First-principles data

rev-vdW-DF2 gives COOH adsorbed on Ru(0001) precovered with 1.3 dmbd per nm² (1.59 nm² cell, dmbd: 2,3-dimethylbutadiene) a closest O(ads)–Ru(surf) contact of 2.18 Å, a closest C(ads)–Ru(surf) contact of 2.02 Å, a longest oxygen-carbon bond length in the adsorbate of 1.35 Å and a d(O–H) in the adsorbate of 0.98 Å.
DFT-r2SCAN gives tin on the gallium site near the interface of a-Al2O3 on a-InGa3Zn2O8 (layer: amorphous InGa3Zn2O8, distance from interface 1: 0.7 Å, bonded atoms: 4 O) (remark: one site in one model; a metastable level in HSE06; the glass itself may hold the carrier; includes a wider rearrangement of the stack; not converged with the cell's size; the same calculation in HSE06 missed its lab check) an Et − Ev (0/-1), a-InGa3Zn2O8 of 1.43 eV.
HSE06-D3(BJ)//r2SCAN+rVV10 gives the etch step (*O)SiF3 + HCl(g) → *OH + SiClF3(g) (HCl breaking the last Si-O back bond; once the site has reacted with 2 HF) on α-cristobalite SiO2(101) with 4.9 NH2 per nm² (1.63 nm² cell) (remark: r2SCAN+rVV10 missed its lab check on barriers; a higher saddle may lie on the way; the surface is metastable, as it has a lower form) a ΔETS vs. isolated reactants of 0.96 eV and an E(TS) − E(adsorbed products) of 0.69 eV.
r2SCAN+rVV10 gives a free-standing (010) slab of polar orthorhombic (Pca21) Hf0.5Zr0.5O2 with 6 cation layers (polar axis c, Hf and Zr in alternate planes, 2×1 cell, bare, doped with 1 Si for Hf per 53 Å² cell, dopants in the second cation layer) (remark: not checked against measurements; the k-mesh can miss a band edge) an ionisation potential of the dopant-side surface of 8.23 eV, a VBM depth below the far-side vacuum level of 8.10 eV, an electron affinity (E_vac − EC), near-dopant face of 4.39 eV, a depth of the conduction band minimum below the vacuum level of the far face of 4.25 eV and a calculated bandgap (counting any surface states) of 3.8 eV.
PBEsol ΔSCF on r2SCAN+rVV10 geometries predicts that an N atom (in C16H40N4Ta, which has no bond to the surface; bonded to H, 2 C and Ta; donating an H bond to O) of reacted Ta(NtBu)(NEt2)3 (turned into C16H40N4Ta (with H from the slab, with no bond to the surface)) on β-Si3N4(0001) surface with 6.0 OH and 6.0 NH groups per nm² (coverage = 0.67/nm2) (remark: not checked against measurements; the surface is metastable, as it has a lower form; other products may be lower) has a shift in N 1s binding energy relative to N bonded to 2 C and Ta in gaseous TBTDET of 2.32 eV.
HSE06 on r2SCAN geometries predicts that a Ga atom (bonded to 4 O; 3.06 Å from the defect) at interstitial H (charge -1; as H on metal; nearest metals Zn at 1.6 Å, In at 1.9 Å, In at 2.8 Å, Ga at 3.1 Å and In at 3.4 Å) in amorphous In-Ga-Zn-O (In:Ga:Zn = 3:2:1) (remark: such values missed their lab check; a learned potential made the glass; usually not the lowest form at this charge; includes a lasting rearrangement of the glass) has a NQCC C_Q for Ga-71 of -13.7 MHz.
PBE0-D3(BJ)//ωB97X-D3(BJ) predicts that the vapor-phase protolysis VOCl3 + (CH3)3CNH2 -> VO((CH3)3CNH)Cl2 + HCl (remark: the same calculation in ωB97M-V missed its lab check on transition metals' reaction enthalpies) has a H(products) − H(reactants) at 298 K of -5.0 kJ mol⁻¹.
DFT-r2SCAN gives an O atom (bonded to 1 In, 1 Ga and 2 Zn; 3.52 Å from the defect) at interstitial H (charge -1; as a hydroxyl; nearest metals Ga at 2.3 Å, Zn at 2.3 Å, Zn at 2.6 Å, Zn at 2.7 Å and Zn at 2.8 Å) in amorphous In-Ga-Zn oxide (In:Ga:Zn = 1:3:6) (remark: such values missed their lab check; a learned potential made the glass; metals trap two of the electrons, and in HSE06 such forms are almost never as stable as charge +1) a C_Q(¹⁷O) of 1.47 MHz and a η (EFG) of 0.68.
DFT-r2SCAN predicts that an In atom (with a share of the trapped electrons; neighbours O at 2.11, 2.13, 2.13 and 2.23 Å; nearest metal In at 3.07 Å; 2.0 Å from the defect) at an O vacancy (charge 0; the missing O was bonded to 3 In; nearest metals In at 1.6 Å, In at 2.0 Å, In at 2.1 Å, Zn at 3.6 Å and Zn at 3.6 Å) in amorphous In-Zn oxide (In:Zn = 2:1) (remark: such values missed their lab check, which had only other elements; a learned potential made the glass) has a QCC C_Q for In-115 of -110 MHz and a η (EFG) of 0.49.
DFT-r2SCAN gives Re incorporated on the Ga sublattice in cubic Al3GaP4 in P-43m, no. 215 (ordered alloy) a net atomic charge of Re from Bader analysis, defect charge state +2 of 0.75 e, a net atomic charge of Re from Bader analysis, defect charge state +1 of 0.67 e, a net atomic charge of Re from Bader analysis, defect charge state 0 of 0.57 e and a net atomic charge of Re from Bader analysis, defect charge state -1 of 0.45 e.
G0W0@ωB97X-D3(BJ)//ωB97X-D3(BJ) gives gaseous NbO(OMe) (name: methoxooxoniobium) (remark: not checked against measurements) a binding energy of occupied level 1, counted from the highest, with levels of like energy grouped of 7.3 eV, a binding energy of occupied level 2, counted from the highest, with levels of like energy grouped of 7.5 eV, a binding energy of occupied level 3, counted from the highest, with levels of like energy grouped of 10.9 eV, a binding energy of occupied level 4, counted from the highest, with levels of like energy grouped of 11.3 eV, a binding energy of occupied level 5, counted from the highest, with levels of like energy grouped of 11.8 eV and a binding energy of occupied level 6, counted from the highest, with levels of like energy grouped of 12.0 eV.
DFT-PBEsol predicts that the band of the antisymmetric Si-C stretch of CH3 bonded to Si (mixed with the rock of CH3 bonded to Si; the lower in wavenumber of 2 such; one mode per cell) at the reacting site after the step SiMe2(NMe2)2 → SiMe2(NMe2)* + NMe2* on bare α-Al2O3(0001) (1.4 nm² cell) (remark: not checked against measurements; other bonds also changed, which the equation doesn't show; the product may have lower forms; rough, from few k-points) has an infrared band strength per cell, summed over the two in-plane axes of 4.8 km/mol.
transition-state theory with Eckart tunneling on PBE0-D3(BJ)//ωB97X-D3(BJ) gives the gas-phase proton-transfer reaction SiCl2I2 + HI → SiClI3 + HCl (remark: the same calculation in ωB97M-V missed its lab check on rates) a log10(k∞/cm³ molecule⁻¹ s⁻¹) at 100 °C of -35.2, a log10(k∞/cm³ molecule⁻¹ s⁻¹) at 200 °C of -30.7, a log10(k∞/cm³ molecule⁻¹ s⁻¹) at 300 °C of -27.7 and a log10(k∞/cm³ molecule⁻¹ s⁻¹) at 400 °C of -25.6.
r2SCAN+rVV10 gives defective CaTiO3 in the perovskite structure with 1 O vacancy and 2 Ca-site Na per 8 f.u. (most favorable arrangement found, P1 symmetry, no external stress) (remark: not checked against measurements) a Ca-site ECoN of 7.6, a maximum Ca displacement from the ideal position of 0.45 Å, an average bond length dav of Ti of 1.927 Å, a minimum bond length around Ti of 1.816 Å, a Ti-site ECoN of 5.5 and a maximum Ti displacement from the ideal position of 0.24 Å.
binary-encounter-Bethe (BEB) theory on G0W0 levels//ωB97X-D3(BJ) gives gaseous NiOCl (name: chlorooxonickel) (remark: not checked against measurements) a total ionization cross section at an incident electron energy of 12 eV of 0.0842 Å², a total ionization cross section at an incident electron energy of 15 eV of 0.941 Å², a total ionization cross section at an incident electron energy of 20 eV of 2.57 Å², a total ionization cross section at an incident electron energy of 30 eV of 4.86 Å², a total ionization cross section at an incident electron energy of 50 eV of 7.04 Å² and a total ionization cross section at an incident electron energy of 70 eV of 7.76 Å².
harmonic transition-state theory on RPBE//rev-vdW-DF2 predicts that the fragmentation of surface-bound SiH3N(CH3)2 into N(CH3)2 and SiH3 adsorbates on Si-terminated Mo3Si(110) after preadsorption of 7.4 × 10¹⁴ Br atoms/cm² (supercell area of 1.35 nm²) (remark: may be too fast, as any rise to the separated fragments isn't counted) has a decadic logarithm of the reactive sticking coefficient at 300 °C in the absence of blocking by the layer of -50.6.
HSE06 ΔSCF on r2SCAN+rVV10 geometries predicts that a C atom (bonded to 3 H and N; one of 8 alike) of intact adsorbed Mo(NMe2)4 on a-HfO2 with OH coverage of 6.7 nm⁻² (coverage = 0.84/nm2) (remark: its lab check passed, but had no case like this; one small patch, and a learned potential made the glass; a lower magnetic state wasn't used; at best metastable, as a reacted form is lower) has a binding energy Eb of the carbon 1s level with respect to the vacuum level of the surface without adsorbates (calibrated to one measured line) of 289.99 eV.
DFT-HSE06 gives interstitial Sn diffusion in c-boron nitride (path: the lowest for long-range travel, charge +2) (remark: not checked against measurements) an Em of 7.14 eV.
DFT-HSE06 gives Pt on Mo's site in 3R-MoS2 in R3m a closest platinum–sulfur distance, charge state 0 of 2.30 Å, a Pt off-site displacement, q = 0 of 0.60 Å, a closest platinum–sulfur distance, charge state -1 of 2.30 Å, a Pt off-site displacement, q = -1 of 0.67 Å, a closest platinum–sulfur distance, charge state -2 of 2.30 Å and a Pt off-site displacement, q = -2 of 0.69 Å.
DFT-r2SCAN predicts that vacancy-mediated K diffusion in hexagonal AlCTi2 in P63/mmc, no. 194 (occupying the Al lattice site, associated with a missing Al atom) (remark: a structure wasn't relaxed in its final electronic state) has a QTAIM charge of K in the ground-state configuration of 0.45 e, a local magnetic moment on K in the most stable configuration of 0 Bohr magnetons, a relaxation volume in the lowest-energy state of 11.2 Å³, a shortest K–Ti interatomic distance in the most stable configuration of 2.82 Å and a shortest K–Al interatomic distance in the most stable configuration of 3.18 Å.
transition-state theory with Eckart tunneling on PBE0-D3(BJ)//ωB97X-D3(BJ) gives the gas-phase protolysis Al(CH3CH(CH3)O)(CH3)2 + CH3C(O)OH → Al(CH3CH(CH3)O)(CH3C(O)O)(CH3) + CH4 (remark: the same calculation in ωB97M-V missed its lab check on rates; overstated, as the saddle lies below the reactants) a log10(k∞/cm³ molecule⁻¹ s⁻¹) at 100 °C of -9.5, a log10(k∞/cm³ molecule⁻¹ s⁻¹) at 200 °C of -9.4, a log10(k∞/cm³ molecule⁻¹ s⁻¹) at 300 °C of -9.6 and a log10(k∞/cm³ molecule⁻¹ s⁻¹) at 400 °C of -10.3.
rev-vdW-DF2//r2SCAN+rVV10 predicts that the reaction Cu* + Cl* + PEt3(g) → Cu vacancy + CuCl(PEt3)(g) at a top Cu atom (originally bonded to 3 Cl) on CuCl(110) surface (1.60 nm² supercell) (remark: not checked against measurements; the whole slab distorted, so it may not be the real surface) has a total reaction energy per atom removed of 0.10 eV.
CCSD(T) with measured sublimation enthalpies and rev-vdW-DF2's formation energy of the solid predicts that the reaction 5 Sc(MeCp)3(g) + 9/2 SiCl4(g) → Sc5Si3(s) + 15 cyclo[C(CH2)CHCHCHCH](g) + 3/2 SiCl2(g) + 15 HCl(g) has a change in enthalpy on reaction, ΔH, at 298 K of 43.22 eV.
r2SCAN on r2SCAN+rVV10 geometries gives 2H-MoS2 (P63/mmc) with Re on 4.17% of the Mo sites (7.7×10²⁰ cm⁻³) (bulk layered crystal, periodic array of neutral dopants, at the undoped r2SCAN+rVV10 lattice, no spin-orbit coupling) (remark: the same calculation in HSE06 missed its lab check) a rigid-band optical mass m*_opt along c of the undoped crystal at matched electron density of 0.944 m_e and a m_opt,⊥c (undoped host, RBA, matched electron concentration) of 0.632 m_e.
HISS predicts that an O vacancy with added F near the interface of nitrided SiO2 on the polar faces of 4H-SiC (nitrided SiO2/4H-SiC(000-1) C-face interface 2, 0.6 Å into the amorphous SiO2) (remark: one site in one model; shallow levels aren't counted; its depth differs with its charge) has an equilibrium charge state for EF = E_VBM of 4H-SiC of 1 e and an equilibrium charge state at EF = EC in 4H-SiC of -1 e.
RPBE//rev-vdW-DF2 gives a NH2 adlayer on Al-terminated D0₂₃ ZrAl3(110) (supercell area of 1.47 nm²) (remark: not checked against measurements; the surface itself rearranges; may be far too high, as forms that rebuild the surface were set aside) an average formation energy per adsorbed species at 12.2 per square nanometre, relative to NH3 and H2 in the gas phase of -0.16 eV, an average formation energy per adsorbed species at 14.3 per square nanometre, relative to NH3 and H2 in the gas phase of -0.02 eV and an average formation energy per adsorbed species at 16.3 per square nanometre, relative to NH3 and H2 in the gas phase of 0.29 eV.
r2SCAN-D4/SMD//B3LYP-D4 with no outer waters gives the aqueous conversion of [Hg(C2H7NO)(OH)]⁺ (distorted T-shaped, singlet, ligand bound by 1 alcohol OH and 1 amine N, protonated at coordinated alcohol O) to [Hg(C2H7NO)(OH)(H2O)]⁺ (T-shaped, singlet, ligand bound by 1 amine N, protonated at alcohol O) (balanced by liquid water; ligand, in any protonation state: ethanolamine) (remark: not checked against measurements) a Gibbs energy change under standard-state conditions at 25 °C of 9.6 kJ mol⁻¹.
r2SCAN ΔSCF on r2SCAN+rVV10 geometries predicts that an N atom (in C8H24N4Ta; bonded to 2 C and Ta; one of 2 alike) of reacted Ta(NMe2)5 (split into C8H24N4Ta (on Ni and Si) and C2H6N (on Ni and Si)) on bare, unpassivated NiSi(010) (space group No. 62, Pnma setting, b shortest) (coverage = 0.44/nm2) (remark: its lab check passed, but had no case like this; the thin slab distorts; the surface is metastable, as it has a lower form; other products may be lower; a charge-transfer final state, so the main line may lie higher) has a binding energy of the N 1s photoemission line (zero at the Fermi level, calibrated using one measured line) of 398.53 eV.
TASK gives substitutional C on an O site with added H near the amorphous Al2O3/amorphous In3GaZn2O8 interface (a-Al2O3 side of interface 1, d = 0.3 Å) (remark: one site in one model; the glass itself may hold the carrier; the passivant doesn't stay bonded at the defect; includes a wider rearrangement of the stack; an unsure charge correction; its depth differs with its charge; the same calculation in HSE06 missed its lab check) an Et − Ev (+5/+3), a-In3GaZn2O8 of 2.01 eV.
RPBE on rescaled rev-vdW-DF2 geometries gives atomic boron incorporated interstitially just below the Al-terminated (100) facet of NiAl (1.5 B/nm², most stable site at depth ≤ 2.15 Å) (remark: the same calculation in rev-vdW-DF2 missed its lab check on pure metals; the clean slab may be magnetic; a host atom moved far off its site; metastable, as a structure with a displaced host atom lies lower) a boron absorption energy (gas reference: BH3 minus 3/2 H2, negative for exothermic uptake) of 0.90 eV.
HSE06 ΔSCF on r2SCAN+rVV10 geometries gives an N atom (in C16H41HfN4; bonded to 2 C and Hf; N-C 1.45 to 1.46 Å, N-Hf 2.06 Å; one of 2 alike) of reacted Hf(NEt2)4 (turned into C16H41HfN4 (with H from the slab, on O)) on hydroxylated monoclinic ZrO2(-111) surface (4.5 bridging OH/nm²) (coverage = 0.56/nm2) (remark: not checked against measurements; other products may be lower) a N 1s binding energy shift with respect to N bonded to 2 C and Hf in gas-phase tetrakis(diethylamido)hafnium of -0.70 eV.
rev-vdW-DF2 predicts that cyclo[CCHCHCHCH] adsorbed on Al-terminated γ-TiAl(110) precovered with 15.3 Al per nm² (1.37 nm² cell) (remark: this method missed its lab check on clean surfaces) has an E_f (vs. CH4(g), H2(g)) of 5.26 eV and a change in E_ads with respect to the pristine surface (positive = less strongly bound) of -0.55 eV.